Simulation summary

When Mn2NiPd6 (space group #69) is calculated with r2SCAN, the closest Mn–Pd contact distance is 2.62 Å and the closest Ni–Pd contact distance is 2.66 Å.
We ran r2SCAN on NaLiCu2F8 (space group I422) and found that its closest Cu–F contact distance is 1.76 Å, its closest Li–F contact distance is 2.26 Å and its closest Na–F contact distance is 2.34 Å.
When Rb2CeBiSe4 (space group #10) is calculated with r2SCAN+rVV10, the closest Bi–Se contact distance is 2.97 Å, the closest Ce–Se contact distance is 2.99 Å and the closest Rb–Se contact distance is 3.42 Å.
When Sr2LaIr9 (space group #166) is calculated with r2SCAN, the calculated electronic band gap E_g with SOC included is 0.00 eV.
We ran r2SCAN+U shifted to the HSE06 gap on iron metagermanate clinopyroxene (space group #15) and found that its calculated absorption onset relative to the band gap is 1.65 eV, its direct absorption onset at α = 10 μm⁻¹ is 4.82 eV, its α at 589 nm (direct transitions only) is 0.025 per μm and its photovoltaic efficiency limit of a 0.5 μm film from direct optical transitions is 4.1 %.
We ran r2SCAN on BaAuIn2Si (space group #107) and found that its G is 28.3 GPa, its modulus of elasticity is 73.3 GPa, its negative ratio of transverse to axial strain is 0.29, its calculated density is 7.79 g/cc, its bulk modulus B is 59.2 GPa and its universal anisotropy index A^U is 0.48.
When La2RuZn3 (space group #166) is calculated with r2SCAN, the minimum Zn–Zn interatomic distance is 2.71 Å, the closest Ru–Zn contact distance is 2.81 Å and the closest La–Ru contact distance is 3.17 Å.
When the 119Sn Mössbauer spectrum of Ir3PdSn4 (space group P2/m) is calculated with r2SCAN, the average isomer shift relative to CaSnO3 or SnO2 is 1.69 mm/s.
When BaCa2Cu2Ge2 (space group R-3m) is calculated with r2SCAN, the Ge 4p orbital occupancy per atom is 4.1 and the E_F-referenced center of mass of the occupied Ge 4p partial DOS is -1.90 eV.
When CePt2B (space group #180) is calculated with r2SCAN, the calculated electronic band gap is 0.00 eV.
We ran r2SCAN on Pd6PtBi2 (space group #12) and found that its real part of the dielectric constant at a wavelength of 633 nm is -6.5 and its imaginary dielectric function ε_2(633 nm) is 22.
We ran r2SCAN+rVV10 on C24H26O6S2 (space group #2) and found that its energy offset between the first and second valence bands is 0.33 eV.